methylated amorphous SiO2 (a model of SiOCH), with 2.8 Si-CH3 and 1.4 OH per nm², SiHCl3 adsorbed, 1.45 nm² cell | optB88-vdW//r²SCAN+rVV10 (remark: not checked against measurements; one patch of a glass that a learned potential made; the slab may have a lower form) | molecular adsorption energy (negative if bound) -0.65 eV